Calculated properties

Task: estimate the r2SCAN result for neutral Mo on the Te site (Mo(Te)) (3-fold site) in monoclinic MoSn3S4Te4 in Cm, no. 8 (simulation box of 24 atoms).
Answer: average outward displacement of the defect's nearest neighbors -0.455 Å and largest displacement of a host atom 0.830 Å

Q: What does r2SCAN give for a neutral Ca-site vacancy (V(Ca)) in rhombohedral CaIn2TiO6 in R3, no. 146 (simulation box of 40 atoms)?
A: The average outward displacement of the defect's nearest neighbors is 0.122 Å and the largest displacement of a host atom is 0.226 Å.

Task: estimate the r2SCAN result for a neutral Lu-on-La antisite (site 2 of 2) in La2YLu3O9 in P3m1 (60-atom cell).
Answer: average outward displacement of the defect's nearest neighbors -0.054 Å

Task: estimate the PBEsol result for a neutral Ni vacancy (site 2 of 4) in Ni9CuSi2 in P4/mmm (48-atom cell).
Answer: average outward displacement of the defect's nearest neighbors -0.041 Å and largest displacement of a host atom 0.094 Å

Task: estimate the r2SCAN result for a neutral Mg-site vacancy (V(Mg)) (site 5 of 5) in tetragonal Mg14AgIn in P4/mmm, no. 123 (simulation box of 32 atoms).
Answer: average outward displacement of the defect's nearest neighbors -0.031 Å and largest displacement of a host atom 0.186 Å

Q: What does r2SCAN give for a neutral Co-site vacancy (V(Co)) (site 1 of 4) in orthorhombic TiTaIr2Co4 in Pmm2, no. 25 (simulation box of 32 atoms)?
A: The average outward displacement of the defect's nearest neighbors is -0.007 Å and the largest displacement of a host atom is 0.088 Å.

Task: estimate the r2SCAN result for a neutral Te-site vacancy (V(Te)) in orthorhombic ordered PbS0.75Te0.25 in Amm2, no. 38 (simulation box of 32 atoms).
Answer: average outward displacement of the defect's nearest neighbors -0.174 Å and largest displacement of a host atom 0.440 Å

Task: estimate the r2SCAN result for a neutral Zr-on-Ti antisite (site 1 of 2) in Ti4Zr2C5 in R-3m (33-atom cell).
Answer: average outward displacement of the defect's nearest neighbors 0.117 Å and largest displacement of a host atom 0.130 Å